DFT results

ZrMo2O7 (space group Cmmm) / r2SCAN+rVV10 (remark: the magnetic order is undecided) / largest atomic moment: 0.34 μB / magnetisation: 0.00 T / size of the spin polarisation at Fermi level: 0.00 % / lead of parallel spins over the best other order: -2 meV per magnetic atom
MgZn₂Se₃ (space group Cc) / HSE06, with r2SCAN's spin-orbit correction / calculated band gap in the cell: 2.67 eV
MgSb4Te4 (space group R3m) / r2SCAN+rVV10 / net moment: 0.00 μB/atom
dibismuth triselenide (space group R3̄c) / HSE / calculated band gap: 1.03 eV; vs observed: Bi2Se3 (phase not stated): band gap = 0.3 eV (bulk, approximate)